tetragonal Sc2Ag4Cu2B (scandium silver copper boride) (I4/mmm), on the lattice of Sc2Rh4Cu2B by r²SCAN → average nearest-neighbor distance 2.206 Å, average distance from the Ag site to its first coordination shell 2.121 Å
Sn2Si7C (R3m), +1.5% biaxial strain in the (0001) plane, other dimensions held by r²SCAN → average nearest-neighbor distance 2.289 Å, shortest bond length from Si to its first coordination sphere 1.903 Å, maximum first-shell Si–neighbour separation r_max 2.633 Å
monoclinic La2YFe3Si6 (lanthanum yttrium iron silicide) (C2/m), +3.38% shear strain between [100] and [010] by r²SCAN → average nearest-neighbor distance 2.485 Å, shortest bond length from Y to its first coordination sphere 3.010 Å, maximum first-shell Y–neighbour separation r_max 3.500 Å
MgZnGeS4 (I-4), on the lattice of CdZnGeS4 by r²SCAN → average nearest-neighbor distance 2.287 Å, average nearest-neighbor distance at the 4-coordinate Mg site 2.489 Å
Pb2ZnSnSe4 (R-3m), on the lattice of Pb2CdSnSe4 by HSE06 → average nearest-neighbor distance 2.964 Å, average nearest-neighbor distance at the 6-coordinate Zn site 2.818 Å
tetragonal Rh2IrSb (rhodium iridium antimonide) (I4/mmm), on the lattice of Rh2CoSb by r²SCAN → average nearest-neighbor distance 2.698 Å, average nearest-neighbor distance at the 12-coordinate Ir site 2.748 Å
orthorhombic intermetallic Ir2PdLi3 (Cmmm), on the lattice of Ir2PdZn3 by r²SCAN → average nearest-neighbor distance 2.486 Å, average nearest-neighbor distance at the 8-coordinate Li site 2.619 Å
HfZrTi2S8 (P3m1), -3% uniaxial strain along [11-20], other dimensions held by r²SCAN+D3(BJ) → average nearest-neighbor distance 2.468 Å, shortest bond length from S to its first coordination sphere 2.424 Å, maximum first-shell S–neighbour separation r_max 2.536 Å
tetragonal GaNbO4 (gallium niobium oxide) (I-4m2), on the lattice of AlNbO4 by HSE06 → average nearest-neighbor distance 1.934 Å, average nearest-neighbor distance at the 6-coordinate Ga site 1.959 Å
Pd2Cu3In (P-62m), on the lattice of Au2Cu3In by r²SCAN → average nearest-neighbor distance 2.593 Å, average nearest-neighbor distance at the 12-coordinate Pd site 2.731 Å
Hf2ZnGa (P4/mmm) by r²SCAN → average nearest-neighbor distance 2.897 Å, a 3.009 Å, lattice parameter c 7.883 Å, average nearest-neighbor distance at the 12-coordinate Ga site 2.940 Å
hexagonal Ga2S3, +2% biaxial strain in the (11-20) plane by PBEsol (remark: doubtful) → average nearest-neighbor distance 2.255 Å, shortest bond length from Ga to its first coordination sphere 2.206 Å, maximum first-shell Ga–neighbour separation r_max 2.346 Å
trigonal intermetallic Nb2V2Au3 (P3m1) by r²SCAN (remark: not the ground state; doubtful) → average nearest-neighbor distance 2.595 Å, a 5.286 Å, lattice parameter c 4.957 Å, average Nb nearest-neighbor distance 2.559 Å, average V nearest-neighbor distance 2.564 Å
rhombohedral intermetallic AlPt2Zn2Ga2 (R-3m), on the lattice of MgPt2Zn2Ga2 by r²SCAN → average nearest-neighbor distance 2.569 Å, average nearest-neighbor distance at the 14-coordinate Al site 2.859 Å
BePbN2 (I-42d), on the lattice of BeGeN2 by HSE06 → average nearest-neighbor distance 1.731 Å, average nearest-neighbor distance at the 4-coordinate Pb site 2.046 Å
rhombohedral intermetallic LiNi (R-3m), on the lattice of MgNi by r²SCAN → average nearest-neighbor distance 2.585 Å, average distance from the Li site to its first coordination shell 2.863 Å
Sr2ZnO3 (Immm), on the lattice of Ca2ZnO3 by HSE06 → average nearest-neighbor distance 2.223 Å, average nearest-neighbor distance at the 6-coordinate Sr site 2.387 Å
rhombohedral Ba2SrW2O9 (barium strontium tungsten oxide) (R-3m), +1.12% shear strain between [1-100] and [0001] by r²SCAN → average nearest-neighbor distance 2.076 Å, shortest bond length from Ba to its first coordination sphere 2.800 Å, maximum first-shell Ba–neighbour separation r_max 3.040 Å
tetragonal LaAgTe (lanthanum silver telluride) (P4/nmm), +1.5% uniaxial strain along [100], other dimensions held by r²SCAN → average nearest-neighbor distance 3.236 Å, shortest bond length from La to its first coordination sphere 3.265 Å, maximum first-shell La–neighbour separation r_max 3.350 Å
NbTaW2Si2 (Fmm2), on the lattice of HfTaW2Si2 by r²SCAN → average nearest-neighbor distance 2.583 Å, average nearest-neighbor distance at the 15-coordinate Nb site 2.990 Å
tetragonal intermetallic IrAu3 (I4/mmm), on the lattice of IrPt3 by r²SCAN → average nearest-neighbor distance 2.764 Å, average nearest-neighbor distance at the 12-coordinate Au site 2.768 Å
B11 AgTi (P4/nmm), +2.4% shear strain between [100] and [001] by r²SCAN → average nearest-neighbor distance 2.830 Å, shortest bond length from Ag to its first coordination sphere 2.884 Å, maximum first-shell Ag–neighbour separation r_max 2.956 Å
tetragonal intermetallic Ti3Au (I4/mmm), on the lattice of Ti3Cu by r²SCAN → average nearest-neighbor distance 2.718 Å, average nearest-neighbor distance at the 12-coordinate Au site 2.803 Å
Zn3Ir (I4/mmm), on the lattice of Zn3Al by r²SCAN → average nearest-neighbor distance 2.753 Å, average nearest-neighbor distance at the 12-coordinate Ir site 2.761 Å
tetragonal CsRbSr2P2 (cesium rubidium strontium phosphide) (P4mm), on the lattice of CsRbSr2As2 by HSE06 → average nearest-neighbor distance 3.252 Å, average nearest-neighbor distance at the 5-coordinate P site 3.190 Å
NiAs-type PdTe, +2.4% uniaxial strain along [1-100], other dimensions held by r²SCAN → average nearest-neighbor distance 2.821 Å, shortest bond length from Pd to its first coordination sphere 2.821 Å, maximum first-shell Pd–neighbour separation r_max 2.868 Å
SrCa3Pb6Ga2 (R3m), on the lattice of SrCa3Mg6Ga2 by r²SCAN → average nearest-neighbor distance 3.184 Å, average nearest-neighbor distance at the 6-coordinate Pb site 3.037 Å
4H-S2Sn, +1.12% shear strain between [1-100] and [0001] by r²SCAN+D3(BJ) → average nearest-neighbor distance 2.567 Å, shortest bond length from Sn to its first coordination sphere 2.567 Å, maximum first-shell Sn–neighbour separation r_max 2.570 Å
Pd2P (Fm-3m), on the lattice of Cu2P by r²SCAN → average nearest-neighbor distance 2.358 Å, average nearest-neighbor distance at the 4-coordinate Pd site 2.358 Å
tetragonal AsBr2Cl4NaRb2 (I4/mmm), on the lattice of Cs2NaAsBr2Cl4 by r²SCAN → average nearest-neighbor distance 2.811 Å, average nearest-neighbor distance at the 12-coordinate Rb site 3.801 Å
hexagonal RbCdP (rubidium cadmium phosphide) (P-6m2), on the lattice of CsCdP by r²SCAN → average nearest-neighbor distance 2.992 Å, average nearest-neighbor distance at the 12-coordinate Rb site 3.861 Å
trigonal S2Se2WZr (P3m1), on the lattice of WVS2Se2 by r²SCAN+D3(BJ) → average nearest-neighbor distance 2.485 Å, average nearest-neighbor distance at the 6-coordinate Zr site 2.549 Å